{"formula": "MoRuAl4", "sg": "Cmmm, orthorhombic", "case": "(100) facet, 4.5 Å film", "xc": "PBE", "DOS within ~0.2 eV of EF [states/eV per atom]": 0.924}
{"formula": "Ge7C", "sg": "P3m1, trigonal", "case": "(11-20) facet, 5.7 Å film", "xc": "r2SCAN", "DOS within ~0.2 eV of EF [states/eV per atom]": 0.187}
{"formula": "TaW2", "case": "(001) film, about 14 Å thick ({110} on the underlying cubic axes)", "xc": "rev-vdW-DF2", "DOS within ~0.2 eV of EF [states/eV per atom]": 0.608}
{"formula": "Ni4As3Bi", "sg": "Imm2, orthorhombic", "xc": "LDA", "DOS within ~0.2 eV of EF [states/eV per atom]": 0.432}
{"formula": "CoFe", "sg": "P-6m2, hexagonal", "case": "(11-20) facet, 4.8 Å film", "xc": "PBEsol", "DOS within ~0.2 eV of EF [states/eV per atom]": 1.092, "spin polarization near EF [%]": -60.79}
{"formula": "ordered NbW0.5Mo0.5", "sg": "Cmmm, orthorhombic", "case": "(010) facet, 4.5 Å film", "xc": "PBE", "DOS within ~0.2 eV of EF [states/eV per atom]": 1.081}
{"formula": "CoNiGeSi", "sg": "Pmn2_1, orthorhombic", "case": "(010) facet, 10.5 Å film", "xc": "optB86b-vdW", "DOS within ~0.2 eV of EF [states/eV per atom]": 0.674}
{"formula": "nickel (Ni)", "case": "(111) facet, 7.9 Å film", "xc": "PBE", "DOS within ~0.2 eV of EF [states/eV per atom]": 1.665, "spin polarization near EF [%]": -80.69, "largest on-site spin moment [Bohr magnetons]": 0.657}
{"formula": "B2 nickel monoaluminide", "sg": "Pm-3m, cubic", "case": "(110) facet, 18.2 Å film", "xc": "PBEsol", "DOS within ~0.2 eV of EF [states/eV per atom]": 0.465}
{"formula": "orthorhombic platinum monosilicide", "sg": "Pnma, orthorhombic", "xc": "PBE+rVV10L", "DOS within ~0.2 eV of EF [states/eV per atom]": 0.234}
{"formula": "Fe3Ni2", "sg": "R-3m, rhombohedral", "case": "(0001) facet, 4.1 Å film", "xc": "PBEsol", "DOS within ~0.2 eV of EF [states/eV per atom]": 1.210, "spin polarization near EF [%]": -75.80, "largest on-site spin moment [Bohr magnetons]": 2.766}
{"formula": "Ta5NbC6", "sg": "C2/m, monoclinic", "case": "(100) facet, 9.4 Å film", "xc": "PBEsol", "DOS within ~0.2 eV of EF [states/eV per atom]": 0.387}
{"formula": "metallic silver (Ag)", "case": "(111) film, about 10 Å thick, with Al for the outermost Ag", "xc": "PBE", "DOS within ~0.2 eV of EF [states/eV per atom]": 0.399}
{"formula": "SrHg", "sg": "Pm-3m, cubic", "xc": "RPBE", "DOS within ~0.2 eV of EF [states/eV per atom]": 0.596}
{"formula": "HfCd", "case": "(110) film, about 9 Å thick ({100} on the underlying cubic axes), with Ga for the outermost Cd", "xc": "PBE", "DOS within ~0.2 eV of EF [states/eV per atom]": 0.866}
{"formula": "PtAu", "sg": "P-6m2, hexagonal", "case": "(11-20) facet, 5.6 Å film", "xc": "r2SCAN", "remark": "doubtful", "DOS within ~0.2 eV of EF [states/eV per atom]": 0.815}
{"formula": "Zr2Ga", "sg": "I4/mcm", "xc": "LDA", "DOS within ~0.2 eV of EF [states/eV per atom]": 0.934}
{"formula": "NbPS", "sg": "Immm, orthorhombic", "case": "(001) facet, 12.0 Å film", "xc": "LDA", "DOS within ~0.2 eV of EF [states/eV per atom]": 0.321}
{"formula": "PtCoSi4", "sg": "R-3m", "xc": "PBE", "DOS within ~0.2 eV of EF [states/eV per atom]": 0.188}
{"formula": "Ba2ScCAs", "sg": "P-6m2, hexagonal", "case": "(11-20) facet, 4.2 Å film", "xc": "AM05", "DOS within ~0.2 eV of EF [states/eV per atom]": 0.701}
{"formula": "nickel monohydride (NiH)", "sg": "Fm-3m, cubic", "case": "(110) facet, 21.1 Å film", "xc": "PW91", "remark": "doubtful", "DOS within ~0.2 eV of EF [states/eV per atom]": 0.482}
{"formula": "elemental manganese (Mn)", "sg": "Fm-3m, cubic", "case": "(111) facet, 6.1 Å film", "xc": "PBE", "remark": "doubtful", "DOS within ~0.2 eV of EF [states/eV per atom]": 1.712}
{"formula": "ordered TiGe0.5Si1.5", "sg": "C2, monoclinic", "case": "(100) facet, 6.4 Å film", "xc": "vdW-DF-C09", "DOS within ~0.2 eV of EF [states/eV per atom]": 0.643}
{"formula": "Au2AlSn", "sg": "P-6m2", "case": "(11-20) surface, 6.1 Å film", "xc": "PBEsol", "DOS within ~0.2 eV of EF [states/eV per atom]": 0.354}